gaseous trimethyl(pyrrolidino)silane (SiMe3(NC4H8)), C atom (bonded to 3 H and Si; one of 3 alike), isolated molecule
functional: RPBE ΔSCF on r2SCAN+rVV10 geometries
vacuum-referenced C 1s core-level binding energy calibrated against one experimental peak: 289.55 eV
ΔBE(C 1s) vs. gas-phase CH₄ (reference C bonded to 4 H): -1.29 eV

ZnInGaO₄ (space group R3m, no. 160), P dopant on an In site
functional: r2SCAN with HSE06 band edges + a hydrogenic model with r2SCAN's band mass
remark: the host's gap may be too narrow
(+1/+2) defect level above the top of the valence band: 2.92 eV
(+1/+2) defect level below the bottom of the conduction band: 0.11 eV
(0/+1) defect level above the top of the valence band: 3.00 eV
(0/+1) defect level below the bottom of the conduction band: 0.03 eV

Al(hfac)(CH3)2 adsorbed on Ru(0001), hfac: hexafluoroacetylacetonate
functional: r2SCAN+rVV10//rev-vdW-DF2
remark: the same calculation in rev-vdW-DF2 missed its lab check on binding energies; some starts fell apart, so it may be short-lived
free energy of adsorption with harmonic vibrational contributions at 200 °C and 10 Pa: -1.88 eV
free energy of adsorption with harmonic vibrational contributions at 300 °C and 10 Pa: -1.53 eV
free energy of adsorption with harmonic vibrational contributions at 400 °C and 10 Pa: -1.19 eV

Ag_3/Ge(100)-p(2×2), clean, asymmetric dimers, lowest form found, unreacted with the surface
functional: r2SCAN+rVV10
remark: this method missed its lab check; may include a change of the surface itself
Eb/n relative to isolated adatoms (positive = attractive): 0.28 eV
per-atom energy with the bulk metal as zero: 0.58 eV
mean adsorption energy per atom relative to free atoms (positive = exothermic): 2.59 eV

magnesium-doped ZrO₂, monoclinic P21/c polymorph, 9.38% cation-site substitution, 4.69% of O sites vacant as compensation, stress-free, one quasi-random Zr29Mg3O61 cell
functional: r2SCAN+rVV10
average QTAIM atomic charge of Mg: 1.77 e
average QTAIM atomic charge of Zr: 2.67 e
average QTAIM atomic charge of O: -1.36 e

gas-phase reaction ZnMe(OiPr) → ZnHMe + Me2CO
functional: ωB97M-V//PBE0-D3(BJ)
remark: not checked against measurements
reaction enthalpy ΔHr at T = 298 K: 86.7 kJ mol⁻¹
Gibbs free energy change of the reaction at 298 K and 1 bar: 41 kJ mol⁻¹
Gibbs free energy change of the reaction at 500 K and 1 bar: 9 kJ mol⁻¹
Gibbs free energy change of the reaction at 700 K and 1 bar: -24 kJ mol⁻¹

freestanding HfO₂ membrane with (011) faces and 8 cation layers, derived from the polar oIII polymorph (Pca2_1), polar axis c, with 2 × (OH⁻ added on the positive face and H⁺ added on the negative face) per 37 Å² cell
functional: HSE06 on r2SCAN+rVV10 geometries
remark: not checked against measurements; includes the effect of the field from its faces' net charge; it may have no barrier to the lower form; only metastable
slab energy in excess of the bulk crystal and free H₂O at 0 K, divided by the total area of both surfaces: 1.128 J/m^2
excess energy over the bulk monoclinic (P21/c) polymorph and free H₂O molecules at 0 K: 399.3 meV per cation

the gas-phase ion-pair formation e⁻ + CuF(dmap) → CuF⁻ + dmap⁺ (rearranged) + e⁻, dmap: 1-dimethylamino-2-propoxo
functional: B2GP-PLYP-D3(BJ)//ωB97X-D3(BJ)
remark: not checked against measurements
thermochemical threshold at 0 K: 6.47 eV

a-InGaZnO (In:Ga:Zn = 10:1:1), O atom (of a hydroxyl; neighbours In at 2.24 Å (which has 6 O), In at 2.28 Å (6 O), In at 2.36 Å (6 O); H at 0.974 Å; 0.97 Å from the defect) at interstitial H (charge +1; as a hydroxyl; nearest metals In at 2.5 Å, In at 2.6 Å, In at 2.7 Å, In at 2.9 Å and In at 3.1 Å), 1 eV broadening, energy scale calibrated to ZnO's measured peak
functional: r2SCAN with half a core hole
remark: such values missed their lab check; a learned potential made the glass; includes a lasting rearrangement of the glass
oxygen K-edge photoabsorption onset (defined by σ reaching 0.25 Mb): 533.45 eV
center of gravity of the O K-edge absorption from 528 to 548 eV: 539.58 eV
O K-edge XAS peak position (only peak): 537.7 eV

silver (111) surface, bare before adsorption, with 13.9 × 10¹⁴ Cl atoms/cm² adsorbed, removal of one surface atom as Ag(g), 0.86 nm² cell
functional: RPBE//r2SCAN+rVV10
remark: not checked against measurements; a rebuilt layer, which a real surface needn't reach; an upper bound
removal energy at the easiest site found, with any ligands taken from the surface: 2.23 eV

β-Si₃N₄(0001) surface with 6.0 NH₂ and 6.0 NH groups per nm², etch step (*N)2(*NH)SiF + MeOH(g) → (*N)2SiF(OCH3)···*NH2 (MeOH adding across the Si-N back bond (to *NH)), 1.50 nm² cell
functional: r2SCAN+rVV10
interatomic Si-O distance in the activated complex (bond made by the reaction): 2.14 Å
interatomic N-H distance in the activated complex (bond made by the reaction): 1.24 Å
oxygen-hydrogen distance in the transition-state geometry, for the bond that breaks: 1.23 Å
lower bound on the imaginary frequency of the first-order saddle point: 1074 cm^-1

the gas-phase dissociative ionization e⁻ + WOCl4(NCMe) → WOCl4⁺ + MeCN + 2 e⁻, NCMe: acetonitrile
functional: B2GP-PLYP-D3(BJ)//ωB97X-D3(BJ)
remark: not checked against measurements
thermochemical threshold at 0 K: 11.10 eV

amorphous In-Zn-O with In:Zn = 5:1, In atom (bonded to 5 O; 3.29 Å from the defect) at an O vacancy (charge 0; the missing O was bonded to 3 In and 1 Zn; nearest metals In at 1.8 Å, Zn at 2.4 Å, In at 2.6 Å, In at 2.7 Å and In at 3.0 Å)
functional: HSE06 on r2SCAN geometries
remark: such values missed their lab check, which had only other elements; a learned potential made the glass; it may ionize in a larger cell
indium-115 quadrupolar coupling C_Q: 212 MHz

splitting of chemisorbed Co(C₂H₄) into a cobalt adatom and adsorbed C₂H₄ on Co(0001)
functional: optB88-vdW//rev-vdW-DF2
remark: the same calculation in rev-vdW-DF2 missed its lab check; the saddle has no imaginary mode on a rigid slab
transition-state energy relative to the adsorbed reactant: 0.37 eV

Si at the Σ11 (113)[11̄0] symmetric tilt grain boundary in fcc Rh, 1.19 solute atoms per nm²
functional: r2SCAN meta-GGA
remark: this method missed its lab check
energy change on moving the solute from its most stable bulk Rh site to the most stable segregation site (negative if bound): -0.30 eV

tantalum at the Σ3 (111) coherent twin boundary with a [11̄0] tilt axis in fcc copper, substituting for Cu, 6.02 solute atoms per nm²
functional: r2SCAN + Landauer transport
remark: this method missed its lab check on pure metals' clean boundaries; the solute hardly binds there; the solute's site lies off the boundary plane; may not be converged
solute-induced increase in specific grain boundary resistance: 1.09 fΩ m²
RA product: 1.11 fΩ m²
mean electron reflection probability: 55.3 %
G/A (Landauer): 0.4983 ×10¹⁵ S/m²